Simulation summary

compound & symmetry & system & functional & remark & step formation energy per period [meV] & step formation energy per length [meV/Å] \\
\hline
NiAl (nickel monoaluminide) & Pm-3m, no. 221 & step along [011] on the Al-terminated (100) surface, from the stepped (2 -1 1) surface with 4.0 Å wide terraces, stoichiometric unreconstructed steps one layer high, edge termination most favoured by PBEsol at the middle of the chemical potential range, with 6-coordinate Al as its most undercoordinated atom & DFT (PBEsol) & the same calculation in r2SCAN+rVV10 missed its lab check & 490 & 121.1 \\
MoSi2 (molybdenum disilicide) & - & step edge parallel to [3-31] between (110) terraces, C11b structure, unreconstructed, one layer high, from the vicinal (3 2 -3) surface with terraces 5.6 Å wide & RPBE on rescaled PBEsol geometries & the same calculation in r2SCAN+rVV10 missed its lab check & 947 & 119.7 \\